Formula  Space group  Case  Method  Remark  Result
adsorbate-free Mo(110)  -  surface Mo atom (bonded to H and 10 Mo, and to S of the adsorbate; 0.1 Å above the adsorbate-free surface's top heavy atom) beside reacted PhSH (split into C6H5S (on Mo) and H (on Mo)), θ = 0.89 nm⁻²  RPBE ΔSCF on r²SCAN+rVV10 geometries  its lab check passed, but had no case like this; other products may be lower  core-level Mo 3d5/2 binding energy (from the Fermi level, calibrated to one measured line) 227.81 eV; core-level Mo 3d5/2 binding-energy shift (relative to the substrate's own line) -0.09 eV
amorphous In-Ga oxide (In:Ga = 3:1)  -  O atom (bonded to 4 In; 2.83 Å from the defect) at an O vacancy (charge 0; the missing O was bonded to 3 In and 1 Ga; nearest metals Ga at 1.6 Å, In at 1.9 Å, In at 2.4 Å, In at 2.5 Å and In at 3.7 Å)  LAK on r²SCAN geometries  such values missed their lab check; a learned potential made the glass  quadrupole coupling C_Q of ¹⁷O -2.91 MHz
lanthanum silicide LaSi2  I41/amd, No. 141  Cl interstitial  DFT-PBEsol  not checked against measurements  formation energy relative to that of Cl's most stable site (extreme La-rich limit, where a native defect costs no energy) 1.26 eV; formation energy relative to that of Cl's most stable site (extreme Si-rich limit, where a native defect costs no energy) 1.32 eV; formation energy relative to that of Cl's most stable site (chemical potentials midway between their two extremes) 0.53 eV
hydrogen interstitial close to the amorphous Al2O3/amorphous SiO2 interface  -  distance to interface 2 = 1.5 Å, in a-SiO2, CN(O) = 1 at q = +1, CN(Al) = 1 at q = -1  HISS  one site in one model; its depth differs with its charge; the same calculation in HSE06 missed its lab check  effective correlation energy U (charge 0) -3.90 eV
the reaction CH3C(CH2)N* → CH3C(CH)N* + H* on Co/Si-terminated CoSi(100)  -  -  RPBE//rev-vdW-DF2  -  activation barrier from the adsorbed reactant 0.81 eV
the reaction NbHCp2* → NbCp2* + H* on Si-terminated NbSi2(10-12)  -  -  harmonic transition-state theory on optB88-vdW//rev-vdW-DF2  the same calculation in rev-vdW-DF2 missed its lab check on barriers; the surface itself rearranges; the barrier may be far too high, as the path may not begin at the reactant's lowest pose  log10 of the forward rate constant in s⁻¹ (200 °C) 3.9; log10 of the forward rate constant in s⁻¹ (300 °C) 5.5; log10 of the forward rate constant in s⁻¹ (400 °C) 6.7; log10 of the backward rate constant in s⁻¹ (300 °C, per site at unit coverages) 6.2
gas-phase dissociative electron attachment e⁻ + ZrMeCl2 → ZrMeCl⁻ + Cl  -  -  PBE0-D3(BJ)//ωB97X-D3(BJ)  not checked against measurements  thermochemical threshold energy at 0 K 4.42 eV
EtI adsorbed on amorphous Al2O3 with 7.2 OH per nm²  -  non-dissociative adsorption, θ = 0.90 nm⁻²  r²SCAN+rVV10  one small patch, and a learned potential made the glass; the surface is metastable, as it has a lower form  deformation energy of the surface 0.11 eV; deformation energy of the adsorbate 0.00 eV; interaction energy of the deformed adsorbate and surface -0.76 eV; nonlocal dispersion term of the adsorption energy -0.31 eV
gaseous SiFClBrI  -  name: bromochlorofluoroiodosilane  CCSD(T)//ωB97X-D3(BJ)  not checked against measurements  adiabatic electron affinity 1.17 eV; anion vertical detachment energy 2.66 eV
gas-phase protolysis Co(tmeda)Cl2 + HCOOH → Co(tmeda)(HCOO)Cl + HCl  -  tmeda: tetramethylethylenediamine  collision-limit rate theory on r²SCAN-D4//ωB97X-D3(BJ)  the same calculation in ωB97M-V missed its lab check on rates; no saddle was found, and the real rate may be far lower; a second search found a slower path, over a saddle  log10 of an upper bound on the rate constant in cm³ molecule⁻¹ s⁻¹ (100 °C, high-pressure limit) -14.8; log10 of an upper bound on the rate constant in cm³ molecule⁻¹ s⁻¹ (200 °C, high-pressure limit) -13.9; log10 of an upper bound on the rate constant in cm³ molecule⁻¹ s⁻¹ (300 °C, high-pressure limit) -13.3; log10 of an upper bound on the rate constant in cm³ molecule⁻¹ s⁻¹ (400 °C, high-pressure limit) -12.8
a-InGaZnO4 at a low density of 5.24 g/cm³  -  H atom (neighbours Ga at 1.57 Å (which has 4 O); nearest O at 2.70 and 2.79 Å) at an O vacancy holding one H (charge -1; as H on metal; the missing O was bonded to 2 Ga and 1 Zn; nearest metals Zn at 1.5 Å, Ga at 1.7 Å, Ga at 2.1 Å, In at 3.3 Å and In at 3.8 Å)  DFT (r2SCAN)  such values missed their lab check, which had only other elements; a learned potential made the glass; metals trap two of the electrons, and in HSE06 such forms are almost never as stable as charge +1  quadrupole coupling C_Q of ²H 0.070 MHz; field-gradient asymmetry η 0.06
reaction Ti(N(CH3)2)2(C2H5)Cl* → Ti(N(CH3)2)2Cl* + C2H5* on Al-terminated Al3Ti(110)  -  -  harmonic transition-state theory on r²SCAN+rVV10//rev-vdW-DF2  the same calculation in rev-vdW-DF2 missed its lab check on barriers; may include the slab's own magnetism  log10 of the forward rate constant in s⁻¹ (200 °C) 6.9; log10 of the forward rate constant in s⁻¹ (300 °C) 8.1; log10 of the forward rate constant in s⁻¹ (400 °C) 9.0; log10 of the backward rate constant in s⁻¹ (300 °C, per site at unit coverages) 4.3
reaction Ru(C2H5)Cp(CO)2* → Ru(C2H5)Cp(CO)* + CO* on Ru(10-15)  -  -  harmonic transition-state theory on RPBE//rev-vdW-DF2  -  log10 of the forward rate constant in s⁻¹ (200 °C) 12.3; log10 of the forward rate constant in s⁻¹ (300 °C) 12.4; log10 of the forward rate constant in s⁻¹ (400 °C) 12.5; log10 of the backward rate constant in s⁻¹ (300 °C, per site at unit coverages) -3.2; log10 of the reaction probability per collision from the gas (300 °C) -0.7
H/Si(001)-(2×1)  -  reaction GeCl4(g) + H* → GeCl3* + HCl(g) (exchange with a surface group; the two bonds swap partners) at a surface Si atom, surface cell area 2.36 nm²  transition-state theory on RPBE//r²SCAN+rVV10  not checked against measurements  log10 of the rate of crossing the barrier in s⁻¹ (from the gas at 1 Torr, per free site, 400 °C) -15.2; log10 of the rate of crossing the barrier in s⁻¹ (from the gas at 1 Torr, per free site, 600 °C) -11.0; log10 of the rate of crossing the barrier in s⁻¹ (from the gas at 1 Torr, per free site, 800 °C) -8.3; log10 of the rate of crossing the barrier in s⁻¹ (from the gas at 1 Torr, per free site, 1000 °C) -6.5
MgO  Fm-3m  vacancy on Mg's site, charge -2, no free-carrier scattering, 1e20 defects/cm³  HSE06 (partly with r²SCAN force constants) + T-matrix and Boltzmann transport  the same calculation in r2SCAN missed its lab check on dopants that give free carriers; the defect's scattering is probably a little low; the change in the bonds probably reaches beyond the atoms calculated; a lower structure may have been missed; this charge state may not be the stable one  mean phonon-defect scattering rate (2 THz) 0.41 ns⁻¹; mean phonon-defect scattering rate (3 THz) 2.0 ns⁻¹; mean phonon-defect scattering rate (4 THz) 6.8 ns⁻¹; mean phonon-defect scattering rate (6 THz) 54 ns⁻¹; mean phonon-defect scattering rate (8 THz) 140 ns⁻¹; mean phonon-defect scattering rate (12 THz) 190 ns⁻¹
β1-NiZn  P4/mmm, No. 123  -  r²SCAN (VASP)  not checked against measurements  Fermi surface area summed over both spins 31.0 Å⁻²; mean Fermi velocity 8.35 ×10⁵ m/s; density of states at the Fermi level 0.271 states/(eV atom)
the gas-phase dissociation SiCl3(SH) → SiCl2(SH) + Cl  -  -  PBE0-D3(BJ)//ωB97X-D3(BJ)  not checked against measurements  bond dissociation energy at 0 K 4.51 eV
second intermediate in the aqueous cleavage of the Si-N bond of SiF3-N(SiH3)2 (a cluster model of silicon nitride) by HF2⁻ with NH4⁺  -  3 further explicit waters, etchant at 1 mol/L, its parts already together, associative path; at this point: adduct  B3LYP-D4/C-PCM  -  Si-N distance (bond to the leaving group) 1.816 Å
amorphous HfO2 with 6.7 OH per nm²  -  reaction O-[C4H12NSi]* + Hf(OtBu)4 → O-Hf(OtBu)3* + [C4H12NSi]OtBu (Hf(OtBu)4 = tetrakis(tert-butoxo)hafnium) at a full inhibitor layer of bis(dimethylamino)dimethylsilane (bound by SiMe2(NMe2)2 + H* → SiC4H12N* + C2H7N; 1.7 per nm²), less one molecule per cell,, 1.19 nm² cell  HSE06-D3(BJ)//r²SCAN+rVV10  not checked against measurements; one patch of a glass that a learned potential made  reaction energy (from the separated reactants to the adsorbed products) -0.70 eV; reaction energy (from the separated reactants to the separated products) -0.05 eV
gas-phase dissociative ionization e⁻ + SiCl3(OiPr) → SiCl2(OiPr) + Cl⁺ + 2 e⁻  -  -  ωB97M-V//ωB97X-D3(BJ)  not checked against measurements  thermochemical threshold energy at 0 K 17.89 eV
zinc-blende AlP  -  Na atom occupying an Al lattice site, net charge -2 per defect, number density 1 x 10^20/cm^3, scattering by free charge carriers excluded  HSE06 (partly with r²SCAN force constants) + T-matrix and Boltzmann transport  the same calculation in r2SCAN missed its lab check on dopants that give free carriers; the defect's scattering is probably a little low  lattice thermal conductivity at 200 K 64.1 W/(m K); lattice thermal conductivity at 400 K 36.4 W/(m K); lattice thermal conductivity at 600 K 26.3 W/(m K)
Co  Fm-3m, No. 225  freestanding (111) thin film (t = 1.8 nm), 9-layer slab at 300 K, current in the [10-1] direction  r²SCAN on rescaled PBEsol geometries  not checked against measurements; a lower magnetic state may have been missed  ballistic conductance per width 26.6 G₀/nm; ballistic conductance per cross-sectional area 1.13 ×10¹⁵ S/m²; ratio to the bulk's ballistic conductance per area 0.870; ratio to the bulk's conductivity (at the same constant relaxation time) 0.858; share of the ballistic conductance in the majority spin channel 50 %
intermetallic Al3V  I4/mmm, No. 139  Al lattice sites left vacant at random, D022 structure, 6.2 per 100 lattice sites, or 8% of the Al sites, begun with parallel moments  DFT-PBEsol  a cell changed shape, which a film might not allow  density 3.68 g/cm³; volume change from the perfect crystal with as many sites (uncertain by 0.5 points or more) -2.0 %
gas-phase dissociative ionization e⁻ + Si(nBu)F2 → Si(nBu)F + F⁺ + 2 e⁻  -  -  CCSD(T)//ωB97X-D3(BJ)  not checked against measurements  thermochemical threshold energy at 0 K 22.51 eV